## wurtzite AlN in P63mc, B on Al's site next to B on Al's site, charge -1, spin 1/2, about C1 symmetry, nucleus: N with 1 B at 1.58 Å and 3 Al at 1.91 to 1.92 Å, 1.58 Å from the atom with the most spin
PBEsol on HSE06 geometries results
remark: this charge is never the stable one
isotropic part of the nitrogen-14 hyperfine tensor: 13.3 MHz
dipolar hyperfine coupling T of ¹⁴N (A∥ = A_iso + 2T): 1.86 MHz
e²Qq/h (¹⁴N): 1.34 MHz
net unpaired spin inside the atomic Voronoi polyhedron: 0.047 electrons

## MoCl5 adsorbed on bare wurtzite ZnO(10-10), coverage 0.75 per nm², intact
r²SCAN+rVV10 results
remark: a bond of the surface opens
net QTAIM charge of the adsorbate: -0.36 e
change in vacuum level on adsorption: 0.64 eV
unsigned net spin moment of the adsorbate by Hirshfeld population analysis: 0.93 μB

## Nb in Im-3m, freestanding 1.17 nm (110) film, 5 layers of atoms, upper face decorated with ordered fluorine adatoms (6.4 nm⁻²), J ∥ [1-1-1], T = 300 K
RPBE on rescaled r²SCAN geometries results
remark: not checked against measurements
Sharvin conductance per width G_Sh/W at a Fermi-level offset of -0.2 eV: 18.2 G₀/nm
Sharvin conductance per width G_Sh/W at a Fermi-level offset of -0.1 eV: 17.3 G₀/nm
Sharvin conductance per width G_Sh/W at a Fermi-level offset of +0.1 eV: 15.5 G₀/nm
Sharvin conductance per width G_Sh/W at a Fermi-level offset of +0.2 eV: 14.8 G₀/nm

## chd adsorbed on Rh(111) precovered with 11.9 H per nm², 1.01 nm² cell, chd: 1,3-cyclohexadiene
rev-vdW-DF2 results
net atoms-in-molecules (AIM) charge of the adsorbate: -0.05 e
change in surface work function after adsorption: -0.98 eV
ω_max of the adsorbate (harmonic): 3026 cm^-1